Computed values

According to r²SCAN with HSE06 band edges, a gallium-for-tin substitution (GaSn) in rutile SnO2 (remark: further charges may be stable) has an emission bandwidth at 300 K for electron capture by a center of charge 0 of 0.61 eV.
At the r²SCAN+rVV10 with HSE06 band edges level, interstitial Al in BaAl2Te4 in P4/nbm (remark: further charges may be stable) shows an emission bandwidth at 300 K for electron capture by a center of charge +2 of 0.40 eV.
At the r²SCAN with HSE06 band edges level, a zirconium-for-scandium substitution (ZrSc) in ScAgSe2 in #164 shows a full width at half maximum of the emission band at 300 K for hole capture at charge 0 of 0.24 eV.
According to r²SCAN with HSE06 band edges, Ga vacancy in Ga7AlO12 in P-1 (site 2i at 0.09 0.09 0.7) has an emission bandwidth at 300 K for electron capture by a center of charge -2 of 0.70 eV.
According to HSE, S on O's site in cubic La2O3 in Ia-3 (remark: further charges may be stable) has a full width at half maximum of the emission band at 300 K for hole capture at charge -1 of 0.56 eV.
At the r²SCAN with HSE06 band edges level, an aluminum-for-magnesium substitution (Al_Mg) in α-V2Mg2O7 (site 4e at 0.15 0.12 0.46) (remark: further charges may be stable) shows a full width at half maximum of the emission band at 300 K for hole capture at charge 0 of 0.46 eV.
At the HSE level, an antimony-for-gallium substitution (SbGa) in α-GaN (remark: further charges may be stable) shows a full width at half maximum of the emission band at 300 K for hole capture at charge +1 of 0.60 eV.
According to r²SCAN with HSE06 band edges, a vacant silicon site (VSi) in La2SiO4Se in #57 (remark: further charges may be stable) has an emission bandwidth at 300 K for electron capture by a center of charge -3 of 0.53 eV.
At the r²SCAN with HSE06 band edges level, Zr on Dy's site in Dy2ZnS4 in Pnma (site 4a at 0 0 0) shows a full width at half maximum of the emission band at 300 K for hole capture at charge 0 of 0.37 eV.
According to r²SCAN with HSE06 band edges, a nitrogen-for-oxygen substitution (NO) in CaH2P2O7 in #15 (site 4e at 0 0.53 0.25) has an emission bandwidth at 300 K for electron capture by a center of charge 0 of 1.03 eV.
At the r²SCAN with HSE06 band edges level, a magnesium-for-lanthanum substitution (MgLa) in tetragonal LaOF (remark: further charges may be stable) shows an emission bandwidth at 300 K for electron capture by a center of charge 0 of 0.76 eV.
According to r²SCAN+rVV10 with HSE06 band edges, Fe on Zn's site in CdZnTe2 in P3m1 has a full width at half maximum of the emission band at 300 K for hole capture at charge -1 of 0.21 eV.
According to r²SCAN with HSE06 band edges, an oxygen interstitial (O_i) in ordered Mg0.25Zn0.75O in #31 has an emission bandwidth at 300 K for electron capture by a center of charge +1 of 0.64 eV.
At the r²SCAN+rVV10 with HSE06 band edges level, a molybdenum-for-tantalum substitution (MoTa) in TaI2Cl3 in #2 shows a full width at half maximum of the emission band at 300 K for hole capture at charge -1 of 0.28 eV.
According to HSE, magnesium at an interstitial site (Mg_i) in ZrO2 in #29 (remark: further charges may be stable) has a full width at half maximum of the emission band at 300 K for hole capture at charge +1 of 0.70 eV.
According to r²SCAN with HSE06 band edges, interstitial H in Nb2O2(SO4)3 in Pna21 has a full width at half maximum of the emission band at 300 K for hole capture at charge 0 of 0.65 eV.
According to r²SCAN with HSE06 band edges, a magnesium-for-aluminum substitution (MgAl) in Al2Ca2O5 in #69 (site 8g at 0.32 0 0) (remark: further charges may be stable) has an emission bandwidth at 300 K for electron capture by a center of charge 0 of 0.69 eV.
At the r²SCAN with HSE06 band edges level, a lanthanum-for-calcium substitution (La_Ca) in V2ZrCaO8 in #119 (remark: further charges may be stable) shows a full width at half maximum of the emission band at 300 K for hole capture at charge 0 of 0.72 eV.
At the r²SCAN with HSE06 band edges level, a nitrogen-for-oxygen substitution (NO) in devitrite (Ca3Na2Si6O16) (site 2i at 0.28 0.02 0.54) shows an emission bandwidth at 300 K for electron capture by a center of charge 0 of 0.87 eV.
According to r²SCAN with HSE06 band edges, a carbon interstitial (C_i) in 15R-SiC has a full width at half maximum of the emission band at 300 K for hole capture at charge 0 of 0.52 eV.
At the r²SCAN+rVV10 with HSE06 band edges level, a vacant aluminum site (VAl) in AlGaTe3 in #9 (remark: further charges may be stable) shows a full width at half maximum of the emission band at 300 K for hole capture at charge -2 of 0.39 eV.
At the r²SCAN with HSE06 band edges level, a fluorine-for-oxygen substitution (FO) in NbGaBa2O6 in #225 (remark: further charges may be stable) shows a full width at half maximum of the emission band at 300 K for hole capture at charge 0 of 0.67 eV.
According to r²SCAN+rVV10 with HSE06 band edges, a fluorine-for-selenium substitution (FSe) in InSbSe in #8 (site 2a at 0.89 0 0.22) (remark: further charges may be stable) has a full width at half maximum of the emission band at 300 K for hole capture at charge -1 of 0.31 eV.
At the r²SCAN+rVV10 with HSE06 band edges level, a boron-for-carbon substitution (BC) in C22H14 in #4 (site 2a at 0.18 0.66 0.23) shows an emission bandwidth at 300 K for electron capture by a center of charge 0 of 0.29 eV.